Computed values

amorphous Al₂O₃ on an amorphous InGaZn₄O₇ substrate, O atom (bonded to 1 H at 0.98 Å, 1 Al at 1.92 Å and 1 Zn at 2.07 Å; bonded to the added H; 0.1 Å into the amorphous InGaZn4O7 from the interface) at C on O's site with added H (charge +4; spin moment 1 μB; 1.6 Å into the amorphous InGaZn4O7 from the interface) in a stack by PBEsol ΔSCF on HSE06 geometries (remark: atoms' shifts narrowly missed their lab check; one small model of the interface; the mean of any spin-split line; includes a wider rearrangement of the stack; a lower structure may be missing) -> O 1s core-level shift relative to the same atom in the defect-free structure 1.95 eV
OH-terminated amorphous HfO₂ (6.7 OH nm⁻²), reaction O-H* + HfCp2Cl2 → O-Hf(C5H5)2Cl* + HCl (HfCp2Cl2 = dichlorobis(cyclopentadienyl)hafnium) at a full inhibitor layer of (dimethylamino)trimethylsilane (bound by SiMe3(NMe2) + H* → SiC3H9* + C2H7N; 2.5 per nm²), 1.19 nm² cell, gas at 10 Pa by transition-state theory on r2SCAN+rVV10 (remark: not checked against measurements; one patch of a glass that a learned potential made; with estimated vibrations) -> log10 of net reaction events per site per second at 150 °C, disregarding competing reactions -19.9, log10 of net reaction events per site per second at 250 °C, disregarding competing reactions -15.8, log10 of net reaction events per site per second at 350 °C, disregarding competing reactions -13.1
bare Ir(111), surface Ir atom (bonded to H and 9 Ir; 0.1 Å above the adsorbate-free surface's top heavy atom) beside reacted HCl (split into Cl (on Ir) and H (on Ir)), coverage 0.98 per nm² by RPBE ΔSCF on r2SCAN+rVV10 geometries (remark: other products may be lower) -> BE(Ir 4f7/2) relative to the Fermi edge with single-line experimental calibration 60.56 eV, iridium 4f7/2 core-electron binding energy shift (ΔCEBE) from the same level in the substrate -0.25 eV
α-Al₂O₃(0001) (hydroxylated, 15.3 μ-OH/nm²), ordered monolayer of the aminosilane C16H21NSi (O-H* + R-SiMe2(NMe2) → O-SiMe2R* + HNMe2, R = biphenyl-4-yl) by optB88-vdW on rev-vdW-DF2 geometries (remark: not checked against measurements; a small difference, which magnifies errors; at one density or more, includes a rearrangement of the surface) -> differential reaction energy per molecule from 2.56 to 3.41 molecules/nm² (negative = favorable) 2.2 eV
amorphous SiO₂ with a surface OH density of 4.1 nm⁻², surface O atom (bonded to Si, and to C of the adsorbate; 2.2 Å below the adsorbate-free surface's top heavy atom) beside reacted MeCHO (inserted into a surface Si-O bond), coverage 0.69 per nm² by r2SCAN on r2SCAN+rVV10 geometries (remark: one small patch, and a learned potential made the glass; the surface is metastable, as it has a lower form; other products may be lower) -> ground-state q_Bader(O) -1.41 e, Bader charge of O with the core hole (hole charge included) -0.79 e
bare Co(0001), O atom (bonded to 3 Co of the surface) of adsorbed atomic O, coverage 1.19 per nm² by r2SCAN ΔSCF on r2SCAN+rVV10 geometries -> BE(O 1s) relative to the Fermi edge with single-line experimental calibration 529.20 eV
diamond cubic Si (Fd-3m), Y on Si's site, charge 0, spin 1/2, about C1 symmetry, nucleus: Si with 4 Si at 2.32 to 2.37 Å, 2.32 Å from the atom with the most spin by DD-PBE0 on HSE06 geometries (remark: sensitive to the k-mesh) -> spin density integrated over the atom's Voronoi cell 0.022 electrons
hydrogenated amorphous silicon carbonitride (SiCN:H) with 21% H (modelled as Si46N32C26H28), one Kr atom, at one cell's bottleneck, in a ring of 6 Si, 3 C and 3 N atoms, centred 0.7 Å from the nearest atom of the undisturbed glass, closest contact Kr to H 2.34 Å by r2SCAN+rVV10 (remark: not checked against measurements; the glass is a bond-switching model; bonds of the glass change; counted from a lower form of the glass) -> migration barrier from the lowest-energy site to the highest saddle point on the most favorable path through the glass 5.49 eV
gaseous InMe2Ph, name: dimethyl(phenyl)indium by binary-encounter-Bethe (BEB) theory on Hartree-Fock orbitals with an ωB97M-V threshold (remark: not checked against measurements) -> maximum total electron-impact ionization cross section 22.7 Å², position of the maximum in the electron ionisation cross-section 74 eV
In-Ga-Zn oxide (amorphous, 2:2:1 metal atomic ratio), O atom (bonded to 2 Ga and 1 Zn at 1.81 to 1.93 Å), defect-free, quenched sample 1 by HSE06 on r2SCAN geometries (remark: such values missed their lab check; a learned potential made the glass) -> ¹⁷O C_Q 5.96 MHz
silylation channel of the gas-phase TiBr₄ + SiHCl₃ reaction leading to Ti(SiCl₃)Br₃ + HBr by ωB97X-D3(BJ) -> Ti–Br interatomic distance for the bond that reacts in the first reactant 2.30 angstrom, Mayer's bond order for the reacting titanium-bromine bond in the first-listed reactant 1.24, Ti Hirshfeld charge (first reactant) 0.30 e, H–Si bond length (reacting bond, second reactant) 1.47 angstrom, H–Si Mayer bond order in the second reactant (reacting bond) 0.94
Si–N bond cleavage by aqueous H₂F₃⁻ in the silicon nitride cluster model Si(NHSiH₃)₂(OH)-NHSiH₃, 3 further explicit waters, etchant at 1 mol/L, an alternative to the lowest path found, associative path by ωB97M-V/C-PCM//B3LYP-D4 (remark: this method missed its lab check; ωB97M-V's Si-N barriers are far below those from measured etch rates) -> maximum Gibbs energy rise from the reactants or any minimum to a later transition state at 25 °C 57.8 kJ mol⁻¹
In-Ga-Zn oxide (amorphous, 4:1:1 metal atomic ratio), O atom (of a hydroxyl; neighbours Zn at 2.02 Å (which has 4 O), In at 2.25 Å (5 O), In at 2.40 Å (5 O); H at 0.992 Å; 0.99 Å from the defect) at interstitial H (charge +1; as a hydroxyl; nearest metals Zn at 2.5 Å, In at 2.6 Å, Ga at 2.6 Å, In at 2.7 Å and In at 3.0 Å), 1 eV broadening, energy scale calibrated to ZnO's measured peak by r2SCAN with half a core hole (remark: not checked against measurements; a learned potential made the glass) -> O K-edge XAS peak cross-section (1st of 2 peaks) 1.01 Mb, σ_peak (O K-edge, 2nd of 2 peaks) 1.42 Mb
RuAl(110) (clean surface), B atom (in B2H4; bonded to 3 H and B, and to Ru of the surface) of reacted B2H6 (split into B2H4 (on Ru) and 2 × H (on Ru)), coverage 1.00 per nm² by r2SCAN+rVV10 (remark: other products may be lower) -> shortest B-H bond distance 1.20 angstrom, longest B-H bond distance 1.36 angstrom, bond distance R(B–B) 1.72 angstrom, adsorbate–surface B–Ru bond length 2.32 angstrom, height h above the top non-H atom of the adsorbate-free slab 2.5 angstrom
(K, Ta) co-doped Ruddlesden-Popper Sr₂TiO₄ (2 K on Sr sites and 2 Ta on Ti sites per 4 formula units), lowest arrangement found, stress-free, space group Cm, the ideal Ruddlesden-Popper cell's axes a ≤ b by GGA-PBEsol (remark: the same calculation in PBEsol on the r2SCAN+rVV10 structure missed its lab check; its symmetry isn't settled) -> high-frequency dielectric constant along a 4.66, optical dielectric constant along the b axis 4.66, optical dielectric constant along the c axis 4.33
a free-standing (001) film of 6 cation layers cut from polar orthorhombic (Pca21) Hf0.5Zr0.5O2, polar axis c, Hf and Zr in alternate planes, with 1 HCl taken up on each face per 26 Å² cell, faces named by its polarization as cut by PBEsol on r2SCAN+rVV10 geometries (remark: not checked against measurements; the film left that phase as it relaxed, and what it became depends on the search) -> slab energy in excess of the bulk crystal and free HCl at 0 K, divided by the total area of both surfaces 0.586 J/m², formation energy relative to monoclinic P21/c bulk and gas-phase HCl at 0 K 217.0 meV per cation